Simulation summary

Formula & Case & Functional & Remark & Reactant complex energy with respect to the isolated molecule and the empty glass [eV] \\
\hline
amorphous Al2O3 & reaction Al-O + H2O → Al-OH + H-O of one molecule with one Al-O bond, at one 1.78 Å bond picked as typical, with the attacked Al bonded to 5 O, and the leaving O to 3 Al at angles of 129° and 136° to the bond & r2SCAN+rVV10 & not checked against measurements; a learned potential made the glass; other bonds change too; the search is unsure in glasses with a metal & 0.06 \\
amorphous sp²-bonded BN & reaction B-N + NH3 → B-NH2 + H-N of one molecule with one B-N bond, at one 1.5 Å bond picked as typical, with the attacked B bonded to 3 N, and the leaving N to 3 B at angles of 114° and 115° to the bond & PBE0-D3(BJ) on r2SCAN+rVV10 geometries & not checked against measurements; the glass is a bond-switching model; other bonds change too & 0.16 \\
amorphous Si4O5N2 & reaction Si-N + HF → Si-F + H-N of one molecule with one Si-N bond, at one 1.84 Å bond picked for a low product, with the attacked Si bonded to 3 O and 1 N, and the leaving N to 3 Si at angles of 110° and 142° to the bond & rev-vdW-DF2 on r2SCAN+rVV10 geometries & not checked against measurements; a learned potential made the glass & -0.02 \\
amorphous hydrogenated silicon carbonitride (a-SiCN:H) containing 39 at.% hydrogen (Si$_{36}$N$_{22}$C$_{28}$H$_{54}$ model) & reaction Si-C + HCl → Si-Cl + H-C of one molecule with one Si-C bond, at one 1.89 Å bond picked for a low transition state and for a low product, with the attacked Si bonded to 1 H, 1 N and 2 C, and the leaving C to 1 H and 3 Si at angles of 90°, 110° and 146° to the bond & PBE0-D3(BJ) on r2SCAN+rVV10 geometries & not checked against measurements; the glass is a bond-switching model & -0.45 \\
porous organosilicate glass (SiCOH) with a CH3:Si ratio of 2:3 (Si$_{27}$C$_{18}$O$_{45}$H$_{54}$ model) & reaction Si-O + HCl → Si-Cl + H-O of one molecule with one Si-O bond, r(Si–O) = 1.63 Å, θ(Si–O–Si) = 151°, one bond selected for low E$_{product}$, attacked Si CN = 3 (O) + 1 (C), leaving O CN = 2 (Si) & r2SCAN on r2SCAN+rVV10 geometries & not checked against measurements; the glass is a bond-switching model & -0.20 \\
Si$_{44}$N$_{62}$H$_{26}$ model of a-SiN:H with 20% hydrogen content & reaction Si-H + HF → Si-F + H2 of one molecule with one Si-H bond, r(Si–H) = 1.49 Å, one bond selected for low E$_{product}$, attacked Si CN = 1 (H) + 3 (N), leaving H CN = 1 (Si) & r2SCAN+rVV10 & not checked against measurements; the glass is a bond-switching model & -0.16 \\
amorphous organosilicate dielectric (SiCOH) containing one -CH3 group per silicon atom (simulated as Si$_{22}$C$_{22}$O$_{33}$H$_{66}$) & reaction Si-O + H2 → Si-H + H-O of one molecule with one Si-O bond, single typical site: bond length 1.64 Å, Si under attack with 2 O and 2 C neighbors, departing O with 2 Si neighbors and a bond angle of 149° & r2SCAN+rVV10 & not checked against measurements; the glass is a bond-switching model & 0.03 \\
amorphous Al2SiO5 & reaction Si-O + HF → Si-F + H-O of one molecule with one Si-O bond, at one 1.7 Å bond picked as typical, with the attacked Si bonded to 4 O, and the leaving O to 2 Si and 1 Al at angles of 92° and 139° to the bond & PBE0-D3(BJ) on r2SCAN+rVV10 geometries & not checked against measurements; a learned potential made the glass; other bonds change too; the search is unsure in glasses with a metal; includes a lasting rearrangement of the glass & -0.15 \\
non-crystalline SiBCN with 8 atom % H (represented by Si$_{28}$B$_{24}$N$_{54}$C$_8$H$_{10}$) & reaction Si-N + NH3 → Si-NH2 + H-N of one molecule with one Si-N bond, attack at Si 4-fold coordinated by N, leaving N 3-fold coordinated by Si at 108° and 129° to the reacting bond, one 1.84 Å bond chosen for low TS and product energies & rev-vdW-DF2 on r2SCAN+rVV10 geometries & not checked against measurements; the glass is a bond-switching model; this glass's gap and easiest reactions may be those of defects & -1.31 \\
a-SiOC (9 at.% C, H-free, Si$_{42}$C$_{10}$O$_{64}$ supercell) & reaction Si-O + NH3 → Si-NH2 + H-O of one molecule with one Si-O bond, attack at the Si of one SiO4 unit, 1.61 Å bond taken as typical, leaving O shared by 2 Si with a bridging angle of 129° & r2SCAN on r2SCAN+rVV10 geometries & not checked against measurements; the glass is a bond-switching model & -0.26 \\
borophosphosilicate glass with three B and two P to 14 Si (modelled as Si28B6P4O75) & reaction Si-O + HF → Si-F + H-O of one molecule with one Si-O bond, at one 1.61 Å bond picked as typical, with the attacked Si bonded to 4 O, and the leaving O to 2 Si at an angle of 137° to the bond & r2SCAN on r2SCAN+rVV10 geometries & not checked against measurements; the glass is a bond-switching model & -0.15 \\
phosphorus-doped oxide (PSG) with 1 P per 8 Si (Si$_{32}$P$_4$O$_{74}$ cell) & reaction P-O + H2 → P-H + H-O of one molecule with one P-O bond, one site chosen for a low-lying TS, bond length 1.58 Å, attacked P neighbors: 4 O, leaving O neighbors: 1 P + 1 Si, P–O–Si angle: 143° & r2SCAN+rVV10 & not checked against measurements; the glass is a bond-switching model & -0.03 \\
non-crystalline SiOCN with 11 atom % H (represented by Si$_{40}$O$_{40}$N$_{18}$C$_{10}$H$_{14}$) & reaction Si-N + NH3 → Si-NH2 + H-N of one molecule with one Si-N bond, one typical site, d(Si–N) = 1.73 Å, ∠Si–N–Si = 116° and 118° to this bond, attacked Si coordination 2 O + 1 N + 1 C, leaving N coordination 3 Si & PBE0-D3(BJ) on r2SCAN+rVV10 geometries & not checked against measurements; the glass is a bond-switching model & -0.63 \\
non-crystalline La$_2$Si$_2$O$_7$ & reaction Si-O + H2O → Si-OH + H-O of one molecule with one Si-O bond, attack on Si with 4 O ligands, at one bond of length 1.59 Å selected for a low TS, leaving O attached to 1 Si and 2 La at 105° and 141° relative to the bond & PBE0-D3(BJ) on r2SCAN+rVV10 geometries & not checked against measurements; a learned potential made the glass; other bonds change too; the search is unsure in glasses with a metal & -0.53 \\
non-crystalline Ta$_3$N$_5$ & reaction Ta-N + H2O → Ta-OH + H-N of one molecule with one Ta-N bond, one typical reaction site, bond length 2.09 Å, first shell of the attacked Ta: 5 N, of the leaving N: 4 Ta at 97°, 99° and 148° to the bond & rev-vdW-DF2 on r2SCAN+rVV10 geometries & not checked against measurements; a learned potential made the glass; other bonds change too; the search is unsure in glasses with a metal & -0.48 \\
FSG dielectric (SiOF) with [F] = 7 at.% (Si$_{36}$F$_8$O$_{68}$) & reaction Si-F + NH3 → Si-NH2 + HF of one molecule with one Si-F bond, at one 1.58 Å bond picked for a low transition state, with the attacked Si bonded to F at 1.58, O at 1.60, O at 1.61 and O at 1.62 Å, and the leaving F to Si at 1.58 Å, the 2nd of 2 such & rev-vdW-DF2 on r2SCAN+rVV10 geometries & not checked against measurements; the glass is a bond-switching model & -0.45 \\
non-crystalline Ga$_2$O$_3$ & reaction Ga-O + H2O → Ga-OH + H-O of one molecule with one Ga-O bond, for cleavage of one 1.89 Å bond selected for a low transition-state energy, where the attacked Ga has 5 O neighbors and the departing O has 3 Ga neighbors, with angles of 103° and 118° to the bond at that O & r2SCAN on r2SCAN+rVV10 geometries & not checked against measurements; a learned potential made the glass; other bonds change too; the search is unsure in glasses with a metal & -0.39 \\
non-crystalline Hf$_2$Si$_2$O$_5$N$_2$ & reaction Si-O + HF → Si-F + H-O of one molecule with one Si-O bond, at one 1.6 Å bond picked for a low transition state, with the attacked Si bonded to 3 O and 1 N, and the leaving O to 1 Si and 1 Hf at an angle of 137° to the bond & r2SCAN on r2SCAN+rVV10 geometries & not checked against measurements; a learned potential made the glass; other bonds change too; the search is unsure in glasses with a metal & -0.39 \\
hydrogenated amorphous carbon (a-C:H) with 36% H (modelled as C96H54) & reaction C=C + HF → C(F)-CH of one molecule with one C=C bond, at one 1.35 Å bond picked as typical, with the attacked C bonded to 3 C, and the double bond's other C to 1 H and 2 C at angles of 120° and 124° to the bond & PBE0-D3(BJ) on r2SCAN+rVV10 geometries & not checked against measurements; the glass is a bond-switching model & -0.31 \\
non-crystalline Nb$_2$O$_5$ & reaction Nb-O + H2O → Nb-OH + H-O of one molecule with one Nb-O bond, one bond selected for low TS and product energies, r = 1.86 Å, CN(attacked Nb) = 5 O, CN(leaving O) = 2 Nb, angle at the leaving atom 110° & PBE0-D3(BJ) on r2SCAN+rVV10 geometries & not checked against measurements; a learned potential made the glass; other bonds change too; the search is unsure in glasses with a metal; counted from a lower form of the glass & -0.99 \\
non-crystalline Si$_2$N$_2$O & reaction Si-O + H2 → Si-H + H-O of one molecule with one Si-O bond, single typical site: bond length 1.64 Å, Si under attack with 1 O and 3 N neighbors, departing O with 2 Si neighbors and a bond angle of 157° & PBE0-D3(BJ) on r2SCAN+rVV10 geometries & not checked against measurements; a learned potential made the glass & 0.01 \\
OSG (SiCOH) with one methyl group per three Si atoms (modeled as Si$_{30}$C$_{10}$O$_{55}$H$_{30}$) & reaction Si-CH3 + H2O → Si-OH + CH4 of one molecule with one Si-CH3 bond, at one 1.83 Å bond picked as typical, with the attacked Si bonded to O at 1.61, O at 1.63, O at 1.65 and C at 1.83 Å, and the leaving C to 3 H and 1 Si at angles of 110°, 111° and 112° to the bond & r2SCAN on r2SCAN+rVV10 geometries & not checked against measurements; the glass is a bond-switching model & -0.30 \\
OSG network (SiCOH) of composition Si$_{32}$C$_{16}$O$_{48}$H$_{32}$ whose bridging units are 25% CH$_2$ & reaction Si-C + HF → Si-F + H-C of one molecule with one Si-C bond, at one 1.85 Å Si–C linkage selected for a low-energy saddle point, target Si bonded to 2 O and 2 C, leaving C to 2 H and 2 Si, with Si–C–X angles of 107°, 108° and 120° & r2SCAN on r2SCAN+rVV10 geometries & not checked against measurements; the glass is a bond-switching model & -0.41 \\
non-crystalline MgSiO$_3$ & reaction Mg-O + HF → Mg-F + H-O of one molecule with one Mg-O bond, at one 2.02 Å bond picked for a low product, with the attacked Mg bonded to 5 O, and the leaving O to 1 Si and 2 Mg at angles of 91° and 137° to the bond & r2SCAN+rVV10 & not checked against measurements; a learned potential made the glass; other bonds change too; the search is unsure in glasses with a metal; counted from a lower form of the glass & -1.17 \\
Si$_{40}$C$_{44}$H$_{60}$ model of a-SiC:H at 42 at% H & reaction Si-CH3 + HCl → Si-Cl + CH4 of one molecule with one Si-CH3 bond, at one 1.88 Å bond picked for a low transition state and as typical, with the attacked Si bonded to 4 C, and the leaving C to 3 H and 1 Si at angles of 106°, 108° and 120° to the bond & rev-vdW-DF2 on r2SCAN+rVV10 geometries & not checked against measurements; the glass is a bond-switching model & 0.34 \\
non-crystalline HfSiO$_4$ & reaction Hf-O + NH3 → Hf-NH2 + H-O of one molecule with one Hf-O bond, one bond chosen as representative, 2.16 Å long, coordination 7 O at the attacked Hf and 3 Hf at the leaving O, angles to the bond at that O 90° and 147° & r2SCAN+rVV10 & not checked against measurements; a learned potential made the glass; other bonds change too; the search is unsure in glasses with a metal & -0.92 \\
amorphous hydrogenated silicon carbonitride (a-SiCN:H) containing 21 at.% hydrogen (Si$_{46}$N$_{32}$C$_{26}$H$_{28}$ model) & reaction Si-C + NH3 → Si-NH2 + H-C of one molecule with one Si-C bond, one representative site: d(Si–C) = 1.91 Å, attacked Si neighbors 2 N + 2 C, leaving C neighbors 4 Si, ∠Si–C–Si = 98°, 118°, 137° from this bond & PBE0-D3(BJ) on r2SCAN+rVV10 geometries & not checked against measurements; the glass is a bond-switching model; this glass's gap and easiest reactions may be those of defects & -0.54 \\